Calculated properties

compound  space group  functional  remark  result
Cu1 F7 Sr1 Zn1  C2/c, monoclinic  r²SCAN  -  largest local moment 1.20 μ_B; μ_0M_s 0.19 T
Al1 Ge2 Mn2  P2_1/m, monoclinic  r²SCAN  -  largest local moment 3.40 μ_B; μ_0M_s 0.00 T; magnitude of the spin polarization at the Fermi level 0.00 %; energy of the lowest non-ferromagnetic order relative to the ferromagnetic state -59 meV per magnetic atom
As2 Ba2 Mn2 Se6 Te6 Zn11  P-4m2, tetragonal  r2SCAN+rVV10  -  largest local moment 3.93 μ_B; μ_0M_s 0.00 T; energy of the lowest non-ferromagnetic order relative to the ferromagnetic state -458 meV per magnetic atom
Cl5 Ge1 Ta1 Y3  Pm, monoclinic  r2SCAN+rVV10  the magnetic order is undecided  largest local moment 0.07 μ_B; μ_0M_s 0.00 T; magnitude of the spin polarization at the Fermi level 1 %; energy of the lowest non-ferromagnetic order relative to the ferromagnetic state 3 meV per magnetic atom
PtAu2ZrO5  Pm  r²SCAN  -  largest local moment 0.13 μ_B; μ_0M_s 0.00 T; magnitude of the spin polarization at the Fermi level 24 %; energy of the lowest non-ferromagnetic order relative to the ferromagnetic state 21 meV per magnetic atom
Mg1 Mo1 O1  P4/nmm, tetragonal  r²SCAN  the magnetic order is undecided  largest local moment 0.19 μ_B; μ_0M_s 0.02 T; magnitude of the spin polarization at the Fermi level 6 %; energy of the lowest non-ferromagnetic order relative to the ferromagnetic state 0.0 meV per magnetic atom
As4 Ba1 Hg2 Mn4 Sr2  I4/mmm, tetragonal  r²SCAN  -  largest local moment 3.91 μ_B; μ_0M_s 0.00 T; magnitude of the spin polarization at the Fermi level 0.00 %; energy of the lowest non-ferromagnetic order relative to the ferromagnetic state -361 meV per magnetic atom
Al1 In1 Ni1 O4  P222_1, orthorhombic  r2SCAN+U  the magnetic order is undecided  largest local moment 1.71 μ_B; μ_0M_s 0.15 T; energy of the lowest non-ferromagnetic order relative to the ferromagnetic state -31.2 meV per magnetic atom